Simulation summary

Formula  System  Functional  Remark  ΔEB(Ru 3d5/2) relative to Ru bound to 4 O in RuO4(g) [eV]
bare, unpassivated (110) InP  Ru atom (bonded to 4 O) of intact adsorbed RuO4, at a coverage of 0.68/nm²  HSE06 ΔSCF on r²SCAN+rVV10 geometries  not checked against measurements; partly dissociated, with a bond stretched by over 18%; at best metastable, as a reacted form is lower; less sure, as electrons probably drifted into a level that the hole pulls down; less sure for a transition metal in a compound  -8.80
Ge(100)-(2×1), with one Cl on each dimer atom  Ru atom (in O4Ru; bonded to 4 O) of reacted RuO4 (inserted into a surface bond), coverage 0.78 per nm²  HSE06 ΔSCF on r²SCAN+rVV10 geometries  not checked against measurements; other products may be lower; less sure, as electrons probably drifted into a level that the hole pulls down; less sure for a transition metal in a compound  -7.45